Computed values

crystal, system, theory, remark, isotropic ¹⁷⁷Hf hyperfine coupling a [MHz], axial ¹⁷⁷Hf hyperfine coupling b (A∥ = a + 2b) [MHz]
monoclinic hafnium oxide, "nearest-neighbor Mg_Hf–W_Hf pair, charge -1, spin 1/2, about C1 symmetry, nucleus: Hf with 7 O at 2.04 to 2.24 Å, 3.48 Å from the atom with the most spin", PBEsol on HSE06 geometries, hardly checked against measurements for such a metal; the isotropic part lacks core polarization, 7.57, 0.20